Computed values

| compound | space group | functional | remark | result |
|---|---|---|---|---|
| C30H24N4 | P-1 | r2SCAN+rVV10 shifted to the HSE06 gap | - | index of refraction at 27° to the b-axis for a wavelength of 589 nm 1.89; n(589 nm) at 19° from the a axis 2.06; n(589 nm) at 29° from c 2.15 |
| EuH2 (europium dihydride) | Pnma | DFT (r2SCAN) | - | CBM effective mass 0.87 mₑ |
| ZnPt4Y2Ge3 | P-4m2 | DFT (r2SCAN) | - | minimum platinum–germanium bond distance d_min 2.39 Å; minimum platinum–zinc bond distance d_min 2.52 Å; minimum yttrium–platinum bond distance d_min 3.19 Å |
| CaGeSe2 | Pmn21 | r2SCAN+rVV10 | - | band gap pressure coefficient -51.6 meV/GPa; calculated dE_g/d ln V 2.53 eV; calculated V(∂Eg^dir/∂V) 2.51 eV; bulk modulus of elasticity 48.9 GPa |
| V7Ru | Im-3m | DFT (r2SCAN) | - | R at λ = 450 nm 55 %; R at λ = 550 nm 58 %; R at λ = 633 nm 59 %; R at λ = 650 nm 59 % |
| NiTi4Ge3 | I4/mcm | DFT (r2SCAN) | - | Fermi-level density of states 0.66 per eV per atom |
| ZrNbZn6 | P4/mmm | DFT (r2SCAN) | - | shear modulus 62.7 GPa; Young's modulus (Y) 160 GPa; Poisson's ratio ν 0.28; density ρ 7.66 g cm⁻³; bulk modulus of elasticity 120 GPa; AU 0.74 |
| RuCoNb | C2/m | DFT (r2SCAN) | - | Fermi-level density of states 0.69 per eV per atom |
| Sr3PtBi3 | C2/m | r2SCAN+rVV10 | - | E_f -0.9 eV/atom |
| NaAgIn2S4 | I-4 | r2SCAN+rVV10 | - | per-atom electron population of the occupied Ag(4d) states 9.9; band center ε_4d − E_VBM of occupied Ag states -2.51 eV; per-atom electron population of the occupied In(5s) states 0.9; band center ε_5s − E_VBM of occupied In states -6.37 eV; per-atom electron population of the occupied In(5p) states 1.5; per-atom electron population of the occupied S(3p) states 4.8 |
| Sn2CdMgP4 | I-4 | hybrid DFT (HSE06) | - | calculated band-gap energy 1.7 eV |
| MnNbSi | P-62m | DFT (r2SCAN) | - | maximum sphere-projected spin moment 2.82 Bohr magnetons |
| NiFeBaP2 | I-4m2 | DFT (r2SCAN) | - | volume 19 Å3/atom |
| Li2Na3AtO6 | C2/m | DFT (r2SCAN) | - | energy above hull (E_hull) 3 meV/atom; density ρ 4.78 g cm⁻³; ΔHf (incl. SOC) -1.369 eV/atom |
| MnPt6Sn | P4/mmm | DFT (r2SCAN) | - | R at λ = 450 nm 63 %; R at λ = 550 nm 60 %; R at λ = 633 nm 62 %; R at λ = 650 nm 62 % |
| Pb6O10BN | Pmmn | r2SCAN+rVV10 | - | E_f -1.3 eV/atom |
| Hg2CuTeO6 | C2/m | hybrid DFT (HSE06) | - | calculated band-gap energy 1.5 eV |
| C24H28Co2 | P-1 | r2SCAN+rVV10 | - | shear modulus 6.5 GPa; Young's modulus (Y) 16.2 GPa; Poisson's ratio ν 0.25; density ρ 1.55 g cm⁻³; bulk modulus of elasticity 10.9 GPa; AU 1.0 |
| NbCe2KO6 | C2/m | r2SCAN+U | - | electron effective mass me* along the b direction 2.4 mₑ; conduction-band effective mass at 14° from the normal to the (001) plane 5.0 mₑ; electron mass 14° off the a-axis 26 mₑ |
| La6As5 | C2/m | r2SCAN+rVV10 | - | logarithmic derivative of the magnetic moment with respect to volume -0.06; bulk modulus of elasticity 57.6 GPa |
| Zn2RhLa5 | Pbam | DFT (r2SCAN) | - | Fermi-level DOS projected onto La 5d orbitals (per eV per La atom) 1.14; Fermi-level DOS projected onto La 4f orbitals (per eV per La atom) 0.12; Fermi-level DOS projected onto Rh 4d orbitals (per eV per Rh atom) 0.19; Fermi-level DOS projected onto Zn 3d orbitals (per eV per Zn atom) 0.013 |
| Pr5As2O10Cl | C2/m | hybrid DFT (HSE06) | 4f levels left out | calculated band-gap energy 4.4 eV |
| CuCoSrGe2 | I-4m2 | DFT (r2SCAN) | - | C11 171 GPa; C12 26.4 GPa; C13 52.9 GPa; C33 102 GPa; C44 61.2 GPa; C66 45.5 GPa |
| TcAg2Br6 | R-3 | r2SCAN+rVV10 | - | spacing between the uppermost valence band and the next one of like spin 0.00 eV |
| Th2B2C3 | Pnnm | DFT (r2SCAN) | - | Im ε_inter at ħω = 3 eV 8.0; Im ε_inter at ħω = 5 eV 8.7 |
| Ag5YSe4 | Immm | hybrid DFT (HSE06) | - | calculated direct gap Eg^dir 0.55 eV; calculated band gap with SOC 0.53 eV; calculated min. direct gap (incl. SOC) 0.53 eV |
| BiAg2YS4 | P2/m | DFT (r2SCAN) | - | band gap pressure coefficient -30.7 meV/GPa; calculated dE_g/d ln V 2.03 eV; calculated V(∂Eg^dir/∂V) 0.25 eV; bulk modulus of elasticity 66.0 GPa |
| EuHP4O12 | P-1 | hybrid DFT (HSE06) | - | calculated direct gap Eg^dir 3.84 eV |
| Ti2BaP2O | P4/mmm | DFT (r2SCAN) | - | electric field gradient Vzz at Ba -2.56 ×10²¹ V/m²; barium electric field gradient (EFG) asymmetry parameter 0.00; magnitude of e²qQ/h at the Ba site 14.6 MHz; highest-frequency Ba NQR line 7.29 MHz; electric field gradient Vzz at Ti 7.03 ×10²¹ V/m²; titanium electric field gradient (EFG) asymmetry parameter 0.08 |
| ZrFe2Sr3O9 | P-3m1 | r2SCAN+U | - | average Sr Bader charge 1.63 e; average Fe Bader charge 1.98 e; average Zr Bader charge 2.59 e; average O Bader charge -1.27 e |
| SmCsSiS4 | P212121 | r2SCAN+rVV10 shifted to the HSE06 gap | - | refractive index extrapolated to infinite wavelength 2.14; electronic part of the relative permittivity (εel) 4.60; n(589 nm) 2.22; birefringence in the long-wavelength limit 0.057; refractive-index anisotropy at 589 nm 0.070; V-number 21 |
| Ir5Ni | Cmmm | r2SCAN+SOC | - | magnetocrystalline anisotropy constant 0.054 MJ/m³; magnetocrystalline anisotropy energy 0.028 meV per magnetic atom; spin magnetization 0.19 T |